Calculated properties

Formula; Space group; Functional; Result; expt.
AlKRb2F6; Fm-3m, no. 225; r2SCAN; "occupied Rb p-band center -7.10 eV; energy of the F p band bottom relative to the Rb p band top 4.22 eV"; -
K2CmF6; Immm; r2SCAN; B0 44 GPa; -
Rh3Pu; Pm-3m, no. 221; PBE; "maximum local magnetic moment 4.10 Bohr magnetons; magnetic polarization J 0.59 T; absolute value of the spin polarization at EF 60 %; ferromagnetic stabilization energy relative to the lowest competing magnetic order 25 meV per magnetic atom"; -
Fe4MnZnO8; F-43m, no. 216; spin-polarised G0W0@r2SCAN; energy of the lowest unoccupied d state above the CBM (G0W0 from r2SCAN) 0.00 eV; -
Mg4BaSiP2; P4/mmm, no. 123; r2SCAN; magnetic moment 0.00 μB/atom; -
NbCrBa2O6; Fm-3m, no. 225; PBE; calculated smallest direct band-gap energy Eg,dir 1.19 eV; -
SnZnNa2S4; I-4, no. 82; the RPA on the volume (on PBEsol's orbitals); RPA equilibrium volume 24.18 Å^3/atom; -
Y2(OH)2F4·3H2O; C2/m, no. 12; r2SCAN; high-frequency dielectric constant ε∞ (r2SCAN) 2.43; -
La2S3; Cmc2_1, no. 36; HSE06; calculated smallest direct band-gap energy Eg,dir 1.99 eV; La2S3 (γ, Th3P4-defect structure, I-43d): optical gap = 2.9 eV
ZnNiVTi; F-43m, no. 216; r2SCAN; "mass per unit volume 6.86 g cm⁻³; energy relative to competing phases 36 meV/atom; energy of cohesion 4.12 eV per atom; DOS at the Fermi level 0.09 per eV per atom"; -
Na2SnTeO6; P21/c; r2SCAN; enthalpy of formation -1.64 eV per atom; -
NaVO5P; Cmme, no. 67; r2SCAN; "mass per unit volume 2.99 g cm⁻³; energy of cohesion 5.44 eV per atom"; -